First-principles data

- Ru3W5 (space group Pm): TPSS (remark: doubtful: it includes the strain energy of another functional's geometry) formation energy from the elements 0.14 eV/atom
- TaSbO5 (space group P4/nmm): LDA conduction-band effective mass 0.42 m_e